Calculated properties

formula  space group  system  method  remark  energy to exchange two nearby atoms [eV]
Ta3S2  Aem2  paired S-on-Ta and Ta-on-S antisites, charge: 0  r²SCAN  -  4.83
Zn3As2O6  Pbam  paired As-on-Zn and Zn-on-As antisites, charge: 0  r²SCAN  -  2.62
Cr2NiB2  Immm  paired Cr-on-Ni and Ni-on-Cr antisites, charge: 0  r²SCAN  -  2.40
La2SiO5  C2/c  La and Si on each other's sites, charge: 0  r²SCAN  ends as another defect, in which an exchanged atom lies far from the site that it was given  4.83
BaBi2O4  C2/m  Ba and Bi on each other's sites, charge: 0  r²SCAN+rVV10  -  0.96
YCu2Si2  I4/mmm  paired Cu-on-Si and Si-on-Cu antisites, charge: 0  r²SCAN  -  1.55
Zr6Ru7Ga16  Fm-3m  paired Ga-on-Zr and Zr-on-Ga antisites, charge: 0  r²SCAN  ends as another defect, in which an exchanged atom lies far from the site that it was given  -1.34
Ca4ZnO5  I4  paired Ca-on-Zn and Zn-on-Ca antisites, charge: 0  r²SCAN  -  -0.01